## Mg_Si defect 5.0 Å beneath the Ni/Si-terminated (010) surface of NiSi, indices refer to a cell with b < a < c
RPBE on rescaled rev-vdW-DF2 geometries results
remark: the same calculation in rev-vdW-DF2 missed its lab check on pure metals
substitution energy (Mg taken from solid Mg, Si returned to solid Si): 0.75 eV

## Sn_Mo in MoSi₂(110) (tetragonal, Mo/Si termination, site depth 2.3 Å)
rev-vdW-DF2 results
remark: this method missed its lab check on pure metals
substitution energy (Sn taken from solid α-Sn, Mo returned to solid Mo): 4.38 eV
segregation energy (from the like site 4.6 Å deep, negative if this site is favored): -1.06 eV

## Si substituting for one N atom in the outermost layer of the TiN(100) surface, Si displaced from the lattice site after relaxation
BEEF-vdW on rescaled rev-vdW-DF2 geometries results
remark: the same calculation in rev-vdW-DF2 missed its lab check on pure metals
substitution energy (Si taken from solid Si, N returned to gaseous NH3 minus 3/2 H2): 1.63 eV

## amorphous Ru₃₇Ta₃₇N₂₆ with one Ta atom replaced by In, site-averaged
RPBE on r²SCAN geometries results
remark: not checked against measurements; a learned potential made the glass; only 2 sites gave a value
substitution energy (against bulk In and bulk Ta): 2.73 eV

## amorphous Ta₄N with one Ta atom replaced by Au, site-averaged
r2SCAN results
remark: not checked against measurements; a learned potential made the glass
substitution energy (against bulk Au and bulk Ta): 1.01 eV

## Si-terminated C49-TiSi₂(021) with one Ti atom 4.2 Å below the surface replaced by Ru, axes labelled so that a < c < b
RPBE on rescaled rev-vdW-DF2 geometries results
remark: the same calculation in rev-vdW-DF2 missed its lab check on pure metals; the real surface would probably be partly covered by its own adatoms
substitution energy (Ru taken from solid Ru, Ti returned to solid Ti): 1.57 eV
segregation energy (from the like site 4.5 Å deep, negative if this site is favored): -0.06 eV

## manganese replacing one host atom in the outermost plane of the ruthenium (10-11) surface
r²SCAN+rVV10 on rescaled rev-vdW-DF2 geometries results
remark: the same calculation in rev-vdW-DF2 missed its lab check on pure metals
substitution energy (Mn taken from a free Mn atom, Ru returned to solid Ru): -4.16 eV
segregation energy (from the like site 4.4 Å deep, negative if this site is favored): -0.75 eV

## W_Ti defect 0.4 Å beneath the Si/Ti-terminated (210) surface of TiSi, in the b < c < a setting
BEEF-vdW on rescaled rev-vdW-DF2 geometries results
remark: the same calculation in rev-vdW-DF2 missed its lab check on pure metals; not fully relaxed
substitution energy (W taken from solid W, Ti returned to solid Ti): 1.15 eV
segregation energy (from the like site 5.1 Å deep, negative if this site is favored): -0.16 eV

## Sc substituted for a single top-layer Si atom at the Ru/Si-terminated (110) face of CsCl-structured RuSi
RPBE on rescaled rev-vdW-DF2 geometries results
remark: the same calculation in rev-vdW-DF2 missed its lab check on pure metals
substitution energy (Sc taken from solid Sc, Si returned to solid Si): -0.86 eV
segregation energy (from the like site 4.2 Å deep, negative if this site is favored): -0.28 eV

## Sc-terminated ScSi(010) surface with one Sc atom at 2.6 Å depth replaced by N, c < a < b setting, N moves off the lattice site on relaxation
RPBE on rescaled rev-vdW-DF2 geometries results
remark: the same calculation in rev-vdW-DF2 missed its lab check on pure metals
substitution energy (N taken from gaseous NH3 minus 3/2 H2, Sc returned to solid Sc): 3.62 eV

## amorphous Ti₄₇N₃₃O₂₀ with one Ti atom replaced by In, site-averaged
RPBE on r²SCAN geometries results
remark: not checked against measurements; a learned potential made the glass
substitution energy (against bulk In and bulk Ti): 5.12 eV

## Ag in place of one Si atom 5.1 Å below the Si/Ti-terminated Ti5Si3(0001) surface
RPBE on rescaled rev-vdW-DF2 geometries results
remark: the same calculation in rev-vdW-DF2 missed its lab check on pure metals
substitution energy (Ag taken from solid Ag, Si returned to solid Si): 2.83 eV

## Hf_Mo in Mo(100) (site depth 3.0 Å)
RPBE on rescaled rev-vdW-DF2 geometries results
remark: the same calculation in rev-vdW-DF2 missed its lab check on pure metals
substitution energy (Hf taken from solid Hf, Mo returned to solid Mo): -0.40 eV
segregation energy (from the like site 4.6 Å deep, negative if this site is favored): -0.40 eV

## Pd in place of one Cu atom 2.1 Å below the Cu(111) surface
r²SCAN+rVV10 on rescaled rev-vdW-DF2 geometries results
remark: the same calculation in rev-vdW-DF2 missed its lab check on pure metals
substitution energy (Pd taken from solid Pd, Cu returned to solid Cu): -0.33 eV
segregation energy (from the like site 4.1 Å deep, negative if this site is favored): 0.09 eV

## amorphous Ru₅₀Zr₅₀ with one Ru atom replaced by In, site-averaged
PBEsol on r²SCAN geometries results
remark: not checked against measurements; a learned potential made the glass
substitution energy (against bulk In and bulk Ru): 0.18 eV

## Rh_Ti defect 4.0 Å beneath the Al-terminated (110) surface of Al₃Ti
BEEF-vdW on rescaled rev-vdW-DF2 geometries results
remark: the same calculation in rev-vdW-DF2 missed its lab check on pure metals
substitution energy (Rh taken from solid Rh, Ti returned to solid Ti): -0.56 eV

## Y on Ni's site in amorphous Ni60Nb40, mean over sites
r2SCAN results
remark: not checked against measurements; a learned potential made the glass; only 2 sites gave a value
substitution energy (against bulk Y and bulk Ni): 1.97 eV

## amorphous Ir₄₅Ta₅₅ with one Ir atom replaced by Na, site-averaged
r2SCAN results
remark: not checked against measurements; a learned potential made the glass; only 2 sites gave a value
substitution energy (against bulk Na and bulk Ir): 3.41 eV

## Sc_Rh in Rh(100) (site depth 1.8 Å)
r²SCAN+rVV10 on rescaled rev-vdW-DF2 geometries results
remark: the same calculation in rev-vdW-DF2 missed its lab check on pure metals
substitution energy (Sc taken from solid Sc, Rh returned to solid Rh): -2.38 eV
segregation energy (from the like site 3.7 Å deep, negative if this site is favored): -0.40 eV

## Al/Co-terminated CoAl(110) with one Al atom 4.1 Å below the surface replaced by Nb
BEEF-vdW on rescaled rev-vdW-DF2 geometries results
remark: the same calculation in rev-vdW-DF2 missed its lab check on pure metals
substitution energy (Nb taken from solid Nb, Al returned to solid Al): 0.99 eV

## amorphous Pd₈₀Si₂₀ with one Pd atom replaced by Be, site-averaged
RPBE on r²SCAN geometries results
remark: not checked against measurements; a learned potential made the glass
substitution energy (against bulk Be and bulk Pd): 0.01 eV

## Zr_Ni in the outermost plane of the ferromagnetic Ni(111) surface
RPBE on rescaled rev-vdW-DF2 geometries results
remark: the same calculation in rev-vdW-DF2 missed its lab check on pure metals
substitution energy (Zr taken from solid Zr, Ni returned to ferromagnetic solid Ni): -1.36 eV
segregation energy (from the like site 4.0 Å deep, negative if this site is favored): -0.55 eV

## amorphous Ru₃₇Ta₃₇N₂₆ with one Ru atom replaced by Be, site-averaged
RPBE on r²SCAN geometries results
remark: not checked against measurements; a learned potential made the glass; only 2 sites gave a value
substitution energy (against bulk Be and bulk Ru): 0.20 eV

## amorphous Cu₅₀Zr₅₀ with one Zr atom replaced by Zn, site-averaged
PBEsol on r²SCAN geometries results
remark: not checked against measurements; a learned potential made the glass; only 1 site gave a value
substitution energy (against bulk Zn and bulk Zr): 0.09 eV